Calculations on a regular Si-O bond near the SiO₂/Si(001) interface (0.7 Å into the amorphous SiO2 from interface 1, total charge 0, reaction: among the atoms of Si-O + HF, a step that breaks F-H and forms Si-F and O-H) with HSE06 hybrid DFT (remark: one path at one site in one model; a more direct path may be much lower; the reactants have a lower arrangement; not checked against measurements) yield an activation energy of the forward reaction of 0.93 eV.
With rev-vdW-DF2, we obtain for the reaction Ru(Me-amd)2(CO)2* → Ru(CH3NC(CH3)NCH2)(Me-amd)(CO)2* + H* on Ru(0001) precovered with 13.2 Al per nm² (1.59 nm² cell, Me-amd: N,N'-dimethylacetamidinate) (remark: the barrier may be too high, as the path starts above the reactants' lowest state; the surface itself rearranges; the layer rearranges into a higher form than its reference, and a lower one may exist; the search may have missed a lower arrangement of the layer) a C-H separation at the saddle point for the dissociating bond of 1.59 Å, a modulus of the imaginary harmonic frequency of the transition structure on a rigid slab of 614 cm-1, a Bader charge on the adsorbate in the transition state (net) of -2.99 e and a ZPE(TS) − ZPE(reactant state) of -0.21 eV.
Calculations on the reaction HfCp2N* → HfCp2* + N* on Hf/N-terminated HfN(100) with optB88-vdW//rev-vdW-DF2 (remark: the same calculation in rev-vdW-DF2 missed its lab check; an adsorbate's ring lies on the surface, and has nearly left its metal; the barrier may be far too high, as the path may not begin at the reactant's lowest pose) yield a forward activation barrier from the adsorbed reactant of 2.70 eV.
Calculations on Ti on Si's site next to a vacancy of Si in 4H-SiC (P63mc) (on the hexagonal site of Si and the quasi-cubic site of Si, net spin 2 μB at charge -2 and 1 μB at charge -3) with HSE06 hybrid DFT (remark: such energies were too low in their lab check) yield a vertical emission energy for recombination of a conduction band electron with the defect in charge state -2 of 0.17 eV, an optical ionization energy (vertical) for electron detrapping from charge -3 of 0.92 eV, a vertical transition energy for radiative hole capture, initial charge state -3 of 2.22 eV and a vertical absorption energy for exciting a valence band electron to the defect at charge -2 of 2.97 eV.
Calculations on the gas-phase dissociative electron attachment e⁻ + ZnH(NHtBu) → Zn(NHtBu)⁻ + H with CCSD(T)//ωB97X-D3(BJ) (remark: not checked against measurements) yield a thermodynamic threshold energy at 0 K of 2.19 eV.
Calculations on the oxidation of the Si-Si bond in the silicon cluster model Si(SiH₃)(OH)₂-SiH₃ by H₂O₂ in aqueous solution (one-step oxidation at an etchant concentration of 1 mol/L, without further explicit waters) with B3LYP-D4/C-PCM (remark: this method missed its lab check) yield a Gibbs free energy rise ΔG (25 °C, between the two barrier-defining points of ωB97M-V) of 111.7 kJ/mol.
Calculations on an H atom (neighbours Ga at 1.61 Å (which has 3 O), Zn at 1.86 Å (3 O); nearest O at 2.65 and 2.72 Å) at an O vacancy holding one H (charge 0; as H on metal; the missing O was bonded to 2 Ga and 1 Zn; nearest metals Ga at 1.7 Å, Zn at 1.9 Å, Ga at 2.3 Å, Zn at 3.0 Å and In at 3.4 Å) in amorphous indium gallium zinc oxide with an atomic ratio of In:Ga:Zn = 2:1:2 with LAK on r2SCAN geometries (remark: not checked against measurements; a learned potential made the glass; it may ionize in a larger cell; this form is never the stable one in HSE06) yield a ¹H isotropic hyperfine coupling constant of 73.8 MHz, a ¹H HFCC (smallest-magnitude principal component) of 68.3 MHz, a principal hyperfine parameter Aii of ¹H (second largest in magnitude) of 69.6 MHz and a principal ¹H hyperfine coupling constant of greatest magnitude of 83.6 MHz.
With RPBE//r2SCAN+rVV10, we obtain for the reaction H(g) → H(surface) on rearranged form of bare β-Si3N4(0001), after adsorbing 2.7 H per nm² (1.50 nm² cell) (remark: not checked against measurements; its edge-sharing tetrahedra may be unusually reactive) an average reaction energy from zero to this coverage of -3.52 eV.
With RPBE on r2SCAN+rVV10 geometries, we obtain for a slab of Pca2_1 Hf₀.₅Zr₀.₅O₂(111) in contact on both sides with the (111) surface of short-circuited iridium electrodes (6 cation planes thick, ordered alloy, fcc Ir strained to fit the film, abrupt single-domain model, polarization counted from cubic fluorite, with 1 O added for each outermost cation at its top interface, polarized away from the top interface) (remark: the same calculation in HSE06 missed its lab check) an EC − EF at the interface that the polarisation points away from of 2.91 eV, an n-type SBH (polarization into the interface) of 2.10 eV, a hole injection barrier at the electrode from which the polarization points away of 1.15 eV and an EF − EV at the interface that the polarisation points towards of 1.96 eV.
Calculations on an N atom (in a molecule with no bond to the surface; bonded to H, C and N; donating an H bond to O) of intact adsorbed 1,2,4-triazole on OH- and H-passivated Si(100)-2×1 (one of each per dimer, OH lining one side of the row and H the other) (θ = 0.85 nm⁻²) with r2SCAN ΔSCF on r2SCAN+rVV10 geometries (remark: not checked against measurements; the surface is metastable, as it has a lower form) yield a core-level N 1s binding-energy shift (relative to N bonded to H, C and N in gaseous triazole) of -1.73 eV, an initial-state part of the N 1s shift (relative to N bonded to H, C and N in gaseous triazole) of -0.21 eV and a final-state (screening) part of the N 1s shift (relative to N bonded to H, C and N in gaseous triazole) of -1.52 eV.
Calculations on the etch step F2(g) → F (on a further Si and a further Ge) + F (on the site's own Ge), with the surface's Si-Ge parted (the first reaction of F2 near the Ge-Ge back bond of (*Ge)GeF3; once the site has reacted with 2 F2) on Si0.5Ge0.5(100)-(2×1), with one F on each dimer atom (1.22 nm² cell) with transition-state theory on rev-vdW-DF2//r2SCAN+rVV10 (remark: r2SCAN+rVV10 missed its lab check on barriers; a lower path may exist; another bond may react more easily; one random arrangement of the alloy; the saddle may be that of another motion) yield a log10 of the reaction rate per free site (s⁻¹) from the gas at 1 Torr and 25 °C of 3.6, a log10 of the reaction rate per free site (s⁻¹) from the gas at 1 Torr and 250 °C of 3.5 and a log10 of the reaction rate per free site (s⁻¹) from the gas at 1 Torr and 600 °C of 3.6.
With TASK, we obtain for N3≡Ga• + NH₂ near the polar-face SiO₂/Al₀.₂₅Ga₀.₇₅N interface (in Al₀.₂₅Ga₀.₇₅N, 0.6 Å from the metal-polar Al₀.₂₅Ga₀.₇₅N(0001)/SiO₂ interface (no. 1)) (remark: one site in one model; a metastable level in HSE06; a lower structure may be missing; the passivant also bonds to other atoms; its depth differs with its charge; the same calculation in HSE06 missed its lab check) a defect transition level (+2/+1) above EV of Al₀.₂₅Ga₀.₇₅N of 0.14 eV.